First-principles data

crystal & space group & case & functional & formation enthalpy [eV atom⁻¹] & experiment \\
\hline
Fe$_{2}$Sc$_{2}$I & P6$_{3}$/mmc & - & DFT (r2SCAN) & -0.3 & - \\
MnGd$_{15}$O$_{24}$ & C2 & - & DFT (r2SCAN) & -3.6 & - \\
Mg$_{4}$BiLiTe$_{3}$ & R3m & - & r2SCAN+rVV10 & -0.8 & - \\
Cs$_{7}$O$_{2}$Te & I4/mmm & - & r2SCAN+rVV10 & -1.1 & - \\
Na2ZnH2Te & Pnma & - & r2SCAN+rVV10 & -0.5 & - \\
Sc2NiAl & Fm-3m & no spin & r2SCAN+rVV10 & -0.4 & - \\
ZrO$_{2}$ & Pca2$_{1}$ & - & DFT (r2SCAN) & -3.7 & ZrO2 (phase not stated): formation enthalpy = -1100.6 kJ/mol (298 K) \\
La$_{2}$SbS & R$\bar{3}$m & - & r2SCAN+rVV10 & -2.0 & - \\